| Compound | Symmetry | Method | R at 589 nm [%] | Real part of the complex refractive index at 193 nm |
|---|---|---|---|---|
| AlW4Mo5 intermetallic | P4/mmm | r2SCAN | 62.22 | 1.199 |